DFT (r2SCAN) gives PtRhTa (space group Imm2, No. 44) an electron-phonon coupling constant λ of 0.602 and an electrons' mean free path at 300 K of 5.976 nm.